Computed values

With DD-RSH-CAM, we obtain for a Co_Cd center in Mg₃CdTe₄ [P-43m] (an ordered alloy) a distance from the Co atom to its nearest neighbour, Te (charge 0) of 2.73 Å and a displacement of the Co atom from the lattice site (charge 0) of 0.01 Å.